Computed values

the gas-phase dissociative ionization e⁻ + HfF2(NH2) → HfF(NH2)⁺ + F + 2 e⁻
functional: PBE0-D3(BJ)//ωB97X-D3(BJ)
remark: not checked against measurements
thermochemical threshold energy at 0 K: 13.51 eV

thermal ALD of Al3Sc on Al/Sc-terminated Al3Sc(111) from Sc(Me-amd)3, then Al(CH3)3, doses: 10 Pa for 2 s then 100 Pa for 10 s, with 5 s purges, Me-amd: N,N'-dimethylacetamidinate
functional: a mean-field microkinetic model on optB88-vdW//rev-vdW-DF2 (worse than guessing on published processes)
remark: this model missed its lab check; the precursor already loosens a ligand as it lands; the model has no sink for the precursor's carbon, so any that stays limits growth; no growth of Al3Sc, with solid C favoured; that may be false, as this functional puts deposition too far uphill; not yet steady
net Al growth per cycle (300 °C): 0.00 atoms/nm²
net Sc growth per cycle (300 °C): 0.00 atoms/nm²

ring-opening reaction of cyclo[CCCH(O)CHCHCH]* to adsorbed CCHCHCHCH(C)O over Ru(10-11)
functional: r²SCAN+rVV10//rev-vdW-DF2
remark: the same calculation in rev-vdW-DF2 missed its lab check
activation barrier from the adsorbed reactant: 1.01 eV

isolated neutral He–O diatomic system, spin-polarized (unrestricted), lowest state found
functional: scalar-relativistic r²SCAN
net number of unpaired spins (0.05 Å apart): 0.00
net number of unpaired spins (0.07 Å apart): 0.00
net number of unpaired spins (0.1 Å apart): 0.00
net number of unpaired spins (0.125 Å apart): 0.00
net number of unpaired spins (0.15 Å apart): 0.00
net number of unpaired spins (0.2 Å apart): 0.00

Cu2O(100) with 5.6 bridging OH per nm² (a model of copper's native oxide), bis(cyclopentadienyl)dihydridomolybdenum adsorbed, 1.43 nm² cell
functional: transition-state theory on optB88-vdW//r²SCAN+rVV10
remark: not checked against measurements
Arrhenius activation energy of molecular desorption (250 °C): 0.95 eV
log10 of the rate constant of molecular desorption in s⁻¹ (150 °C): 5.7
log10 of the rate constant of molecular desorption in s⁻¹ (250 °C): 7.9
log10 of the rate constant of molecular desorption in s⁻¹ (350 °C): 9.4
log10 of the rate constant of molecular desorption in s⁻¹ (450 °C): 10.4

P21/c monoclinic phase of HfO2 with Al dopants on 6.25% of cation sites and Ta co-dopants on 6.25%, epitaxially strained to the (001) plane of the polar phase at 0% biaxial strain, in its own lowest-energy orientation, single Hf28Al2Ta2O64 SQS
functional: r²SCAN+rVV10
volume per cation site: 33.64 Å³
mean in-plane stress (positive if tensile): 1.1 GPa

Si(111), with one H on each top Si atom, after replacing 0.9 H per nm² by Cl, removal of one surface atom as SiCl(g), 1.15 nm² cell
functional: r²SCAN+rVV10
remark: not checked against measurements; an upper bound
removal energy (at the easiest site found, with any ligands taken from the surface): 6.39 eV

B* on Mo(110)
functional: rev-vdW-DF2
net Bader charge on the adsorbate: -0.70 e
work function change on adsorption (one adsorbate per 1.12 nm²): 0.15 eV
highest harmonic wavenumber of the adsorbate: 572 cm-1

the gas-phase dissociation NHCl2 → NCl2 + H
functional: B2GP-PLYP-D3(BJ)//ωB97X-D3(BJ)
remark: not checked against measurements
bond dissociation energy at 0 K: 3.29 eV

O-deficient site (V_O) with 2 H added, close to the a-HfO2/a-In3GaZn2O8 interface, 0.0 Å into the a-HfO2 from interface 2
functional: HISS
remark: one site in one model; includes a wider rearrangement of the stack; a lower structure may be missing; the passivant doesn't stay bonded at the defect; a nearby site is lower; a lower state of another sort isn't counted; not checked against measurements
passivation reaction energy (negative if exothermic) exchanging atoms with H2 molecules (Fermi level at mid-gap of amorphous In3GaZn2O8): -3.16 eV

MoOCl2* dissociation to MoOCl* and Cl* on Mo/Si-terminated t-MoSi2(110)
functional: r²SCAN+rVV10//rev-vdW-DF2
remark: this method puts whole depositions too far uphill
reaction energy (each species adsorbed separately): 0.05 eV

hydroxylated monoclinic HfO2(001), with 7.6 bridging OH per nm², Cl atom (in Cl4Ta; bonded to Ta; one of 2 alike) of the adsorbed product of the step O-H* + TaCl5 → O-TaCl4* + HCl, coverage 0.95 per nm²
functional: PBEsol ΔSCF on r²SCAN+rVV10 geometries
remark: not checked against measurements; the product may have lower forms
core-level Cl 2p3/2 binding-energy shift (relative to Cl bonded to Ta in gaseous TaCl5, the mean over its unlike such atoms): -2.16 eV